| crystal | symmetry | system | method | average lattice thermal conductivity at 300 K (BTE, r2SCAN) with the atomic mass of one element changed [W/m·K] | lattice thermal conductivity along the most conductive direction at 300 K (BTE, r2SCAN, atomic mass of one element changed) [W/m·K] | κ_lat along the lowest-conductivity axis (T = 300 K, BTE, r²SCAN, mass of one atomic species changed) [W/m·K] | r2SCAN-BTE phonon thermal conductivity anisotropy factor (highest/lowest direction) at 300 K after changing the atomic mass of one element | orientationally averaged lattice thermal conductivity κl at 300 K with monoisotopic elements and mass substitution on one species (Peierls–Boltzmann equation, r2SCAN) [W/m·K] | average frequency-normalised phonon broadening at 300 K from Boltzmann transport in r2SCAN with a modified mass for one element [%] |
|---|---|---|---|---|---|---|---|---|---|
| BaMgO2 | P3121, No. 152 | temperature: 300, mass of: Mg, mass: 137.0 | Boltzmann equation in r2SCAN, with Mg's mass set to 137 | 3.69 | 4.33 | 3.37 | 1.28 | 3.72 | 2.26 |